Q: What does RPBE on r²SCAN geometries give for Mgᵢ migration in NiSi (nickel monosilicide) [Pnma, no. 62] (axes b < a < c) (remark: not checked against measurements)?
A: The energy barrier for migration parallel to [010] is 1.61 eV, the E_m (3D) is 1.83 eV, the highest saddle-point energy along the Mg diffusion path relative to bulk Mg is 4.36 eV, the energy of the true interstitial relative to the lowest-energy configuration, in which it occupies a host site is 0.37 eV and the interstitial migration energy E_m along a path that never takes a substitutional site is 1.55 eV.

Q: What does HSE06 give for interstitial sulfur embedded within a suspended 2H-phase MoS₂ monolayer subjected to 2% equibiaxial tension (remark: the same atoms are lower as another defect; not checked against measurements)?
A: The binding energy of the free neutral atom to the sheet (positive if bound) is -2.71 eV.